DFT results

According to LDA, a sheet of Hf2TiSe2Te4 has a mean density of states in a window of roughly ±0.4 eV centred on E_F of 0.297 states/eV per atom.

At the HSE06 level, a Sc atom occupying a Zr lattice site (ScZr) in CuAgZr [P-6m2, #187] (substitution level 1/12) shows a mean density of states in a window of roughly ±0.4 eV centred on E_F of 0.569 states/eV per atom.

According to HSE06, N substituting for O (next to 2 Ir) in Ba3CaIr2O9 [P-3m1] (3.7% N) has a mean density of states in a window of roughly ±0.4 eV centred on E_F of 0.037 states/eV per atom, an electron spin polarization in an energy window around E_F of -95.83 %, a net μ_spin per cell of 9 μB and a highest spin magnetic moment among all atomic sites of 1.142 μB.

According to MS1, TiWHf2O8 [Imm2, #44] has a mean density of states in a window of roughly ±0.4 eV centred on E_F of 0.228 states/eV per atom, an electron spin polarization in an energy window around E_F of 92.82 % and a highest spin magnetic moment among all atomic sites of 1.193 μB.

According to HSE06, Rh4ZrLa2Sb3 [P-4m2, #115] has a mean density of states in a window of roughly ±0.4 eV centred on E_F of 0.495 states/eV per atom.

According to r²SCAN, a Si atom occupying a Ga lattice site (SiGa) in GaCr6As [Pm-3, #200] (substitution level 1/4) has a mean density of states in a window of roughly ±0.4 eV centred on E_F of 0.728 states/eV per atom.

According to SCAN+rVV10, a B atom occupying a C lattice site (BC) (next to 1 Si, 2 Ti and 1 W) in Ti2WSiC4 [Pm, #6] (substitution level 1/16) has a mean density of states in a window of roughly ±0.4 eV centred on E_F of 0.302 states/eV per atom.

According to r²SCAN, a Hf atom occupying a Ti lattice site (HfTi) in Co6NbTi [Fm-3m, #225] (substitution level 1/4) has a mean density of states in a window of roughly ±0.4 eV centred on E_F of 0.984 states/eV per atom.